{"compound": "unpassivated, adsorbate-free Ge(001) surface, 2×1", "system": "reaction SiH2Cl2(g) → SiHCl2* + H* (dissociative adsorption; SiHCl2 goes to the Sn atom and H to the Ge atom) at neighbouring atoms of two dimers in one row (bare Ge and bare Sn), in-plane supercell area 2.56 nm²", "method": "r²SCAN+rVV10", "R(Si-Sn) in the transition-state geometry, new bond [Å]": 2.91, "R(H-Ge) in the transition-state geometry, new bond [Å]": 1.81, "R(Si-H) in the transition-state geometry, bond broken [Å]": 1.67, "ν_i(TS), lower bound [1/cm]": 104}